{"formula": "monoclinic Ce2YLuO6", "sg": "No. 6", "xc": "DFT (r2SCAN)", "maximum site-projected spin moment [μ_B]": 0.959}
{"formula": "NbV4GaSn2", "sg": "I4/mcm", "xc": "DFT (PBE)", "maximum site-projected spin moment [μ_B]": 0.000}